Simulation summary

Sr<sub>5</sub>Sb<sub>2</sub>O<sub>2</sub> (#46), K on the Sr site by the study of a defect (r²SCAN+rVV10, against HSE06's band edges, with one trapped carrier's self-interaction removed) => ΔH<sub>f</sub> of the defect at E<sub>F</sub> = E<sub>VBM</sub> + E<sub>g</sub>/2 in its most favorable growth limit 0.04 eV, ΔH<sub>f</sub> of the defect at E<sub>F</sub> = E<sub>VBM</sub> + E<sub>g</sub>/2 on its energetically preferred site, in its most favorable growth limit 0.04 eV
tri-α-PbO2-type zinc tantalate, Na interstitial by the study of a defect (r²SCAN, against HSE06's band edges, with one trapped carrier's self-interaction removed) => ΔH<sub>f</sub> of the defect at E<sub>F</sub> = E<sub>VBM</sub> + E<sub>g</sub>/2 in its most favorable growth limit 0.75 eV, midgap interstitial formation energy E<sub>form</sub> relative to the elemental phase -1.19 eV
AlGaSb<sub>2</sub> (#115), P interstitial by the study of a defect (r²SCAN+rVV10, against HSE06's band edges) => ΔH<sub>f</sub> of the defect at E<sub>F</sub> = E<sub>VBM</sub> + E<sub>g</sub>/2 in its most favorable growth limit 3.14 eV, midgap interstitial formation energy E<sub>form</sub> relative to the elemental phase 2.16 eV
orthorhombic Y2TiO5 (Pnma), interstitial Cl by the study of a defect (r²SCAN, against HSE06's band edges) => ΔH<sub>f</sub> of the defect at E<sub>F</sub> = E<sub>VBM</sub> + E<sub>g</sub>/2 in its most favorable growth limit 1.51 eV, midgap interstitial formation energy E<sub>form</sub> relative to the elemental phase 0.31 eV